Compound, Case, Theory, Remark, "⟨ICOHP⟩ of Br–Zr bonds, added Br bound to 1 Zr [eV]", Average Br–Zr ICOBI of added Br atoms coordinated to 1 Zr
"rearranged, initially bare monoclinic ZrO2(001) surface at an adsorbed HBr coverage of 11.2 nm⁻²", in-plane supercell area: 1.07 nm2, r2SCAN+rVV10, "a rebuilt layer, which a real surface needn't reach; from a provisional projection", -4.13, 0.89